Computed values

a-Na2O-SiO2 (33.9 mol% Na2O, balance SiO2) / r2SCAN+rVV10 (remark: a learned potential made the glass) / harmonic specific heat at 100 K: 0.377 kJ/(kg K) / harmonic specific heat at 150 K: 0.545 kJ/(kg K) / harmonic specific heat at 200 K: 0.670 kJ/(kg K) / harmonic specific heat at 250 K: 0.768 kJ/(kg K) / harmonic specific heat at 300 K: 0.845 kJ/(kg K) / harmonic specific heat at 400 K: 0.958 kJ/(kg K)
a-ZnMgSnInOx (Zn:Mg:Sn:In = 36:27:22:15) / r2SCAN+rVV10 (remark: a learned potential made the glass) / harmonic specific heat at 100 K: 0.198 kJ/(kg K) / harmonic specific heat at 150 K: 0.298 kJ/(kg K) / harmonic specific heat at 200 K: 0.375 kJ/(kg K) / harmonic specific heat at 250 K: 0.432 kJ/(kg K) / harmonic specific heat at 300 K: 0.472 kJ/(kg K) / harmonic specific heat at 400 K: 0.522 kJ/(kg K)
a-Sb–Te–Se (16 at.% Sb, 76 at.% Te and 8 at.% Se) / r2SCAN+rVV10 (remark: a learned potential made the glass) / harmonic specific heat at 100 K: 0.173 kJ/(kg K) / harmonic specific heat at 150 K: 0.188 kJ/(kg K) / harmonic specific heat at 200 K: 0.194 kJ/(kg K) / harmonic specific heat at 250 K: 0.197 kJ/(kg K) / harmonic specific heat at 300 K: 0.199 kJ/(kg K) / harmonic specific heat at 400 K: 0.201 kJ/(kg K)
a-SnInAlOx (Sn:In:Al = 68:21:11) / r2SCAN+rVV10 (remark: a learned potential made the glass) / harmonic specific heat at 100 K: 0.158 kJ/(kg K) / harmonic specific heat at 150 K: 0.238 kJ/(kg K) / harmonic specific heat at 200 K: 0.302 kJ/(kg K) / harmonic specific heat at 250 K: 0.350 kJ/(kg K) / harmonic specific heat at 300 K: 0.386 kJ/(kg K) / harmonic specific heat at 400 K: 0.432 kJ/(kg K)
Co–Hf–B amorphous alloy (71 at.% Co, 14 at.% Hf and 15 at.% B) / r2SCAN (remark: a learned potential made the glass) / harmonic specific heat at 500 K: 0.347 kJ/(kg K) / harmonic specific heat at 600 K: 0.352 kJ/(kg K)
a-LaHfZrOx (La:Hf:Zr = 69:26:5) / r2SCAN+rVV10 (remark: a learned potential made the glass) / harmonic specific heat at 500 K: 0.354 kJ/(kg K) / harmonic specific heat at 600 K: 0.362 kJ/(kg K)
a-Ge–Te–Se (23 at.% Ge, 48 at.% Te and 29 at.% Se) / r2SCAN+rVV10 (remark: a learned potential made the glass) / harmonic specific heat at 500 K: 0.244 kJ/(kg K) / harmonic specific heat at 600 K: 0.245 kJ/(kg K)
amorphous Ge49Se51 / r2SCAN+rVV10 (remark: a learned potential made the glass) / harmonic specific heat at 500 K: 0.323 kJ/(kg K) / harmonic specific heat at 600 K: 0.325 kJ/(kg K)
a-BSiYOx (B:Si:Y = 37:32:31) / r2SCAN+rVV10 (remark: a learned potential made the glass) / harmonic specific heat at 100 K: 0.239 kJ/(kg K) / harmonic specific heat at 150 K: 0.362 kJ/(kg K) / harmonic specific heat at 200 K: 0.461 kJ/(kg K) / harmonic specific heat at 250 K: 0.543 kJ/(kg K) / harmonic specific heat at 300 K: 0.610 kJ/(kg K) / harmonic specific heat at 400 K: 0.713 kJ/(kg K)
a-Si0.551C0.449:H (11 at.% H, ρ = 2.428 g/cm³) / r2SCAN+rVV10 (remark: a learned potential made the glass) / harmonic specific heat at 100 K: 0.185 kJ/(kg K) / harmonic specific heat at 150 K: 0.363 kJ/(kg K) / harmonic specific heat at 200 K: 0.529 kJ/(kg K) / harmonic specific heat at 250 K: 0.671 kJ/(kg K) / harmonic specific heat at 300 K: 0.786 kJ/(kg K) / harmonic specific heat at 400 K: 0.949 kJ/(kg K)
amorphous Ge32Sb32Se36 / r2SCAN+rVV10 (remark: a learned potential made the glass) / harmonic specific heat at 100 K: 0.202 kJ/(kg K) / harmonic specific heat at 150 K: 0.236 kJ/(kg K) / harmonic specific heat at 200 K: 0.251 kJ/(kg K) / harmonic specific heat at 250 K: 0.259 kJ/(kg K) / harmonic specific heat at 300 K: 0.264 kJ/(kg K) / harmonic specific heat at 400 K: 0.269 kJ/(kg K)
a-Al-Y-Sr-O-N (cation ratio Al:Y:Sr = 54:32:14, N/(N+O) = 0.12) / r2SCAN+rVV10 (remark: a learned potential made the glass) / harmonic specific heat at 100 K: 0.212 kJ/(kg K) / harmonic specific heat at 150 K: 0.329 kJ/(kg K) / harmonic specific heat at 200 K: 0.423 kJ/(kg K) / harmonic specific heat at 250 K: 0.495 kJ/(kg K) / harmonic specific heat at 300 K: 0.550 kJ/(kg K) / harmonic specific heat at 400 K: 0.624 kJ/(kg K)
a-TaNbBiGeOx (Ta:Nb:Bi:Ge = 61:17:11:11) / r2SCAN+rVV10 (remark: a learned potential made the glass) / harmonic specific heat at 500 K: 0.376 kJ/(kg K) / harmonic specific heat at 600 K: 0.390 kJ/(kg K)
a-Zr-Si-La-O-N (cation ratio Zr:Si:La = 55:37:8, N/(N+O) = 0.21) / r2SCAN+rVV10 (remark: a learned potential made the glass) / harmonic specific heat at 100 K: 0.182 kJ/(kg K) / harmonic specific heat at 150 K: 0.286 kJ/(kg K) / harmonic specific heat at 200 K: 0.369 kJ/(kg K) / harmonic specific heat at 250 K: 0.434 kJ/(kg K) / harmonic specific heat at 300 K: 0.484 kJ/(kg K) / harmonic specific heat at 400 K: 0.553 kJ/(kg K)
amorphous indium aluminum oxide (Al/(In+Al) = 0.4) / r2SCAN+rVV10 (remark: a learned potential made the glass) / harmonic specific heat at 500 K: 0.529 kJ/(kg K) / harmonic specific heat at 600 K: 0.549 kJ/(kg K)
a-Si-Al-Mg-Ca-O-N (cation ratio Si:Al:Mg:Ca = 61:15:13:11, N/(N+O) = 0.45) / r2SCAN+rVV10 (remark: a learned potential made the glass) / harmonic specific heat at 500 K: 0.964 kJ/(kg K) / harmonic specific heat at 600 K: 1.02 kJ/(kg K)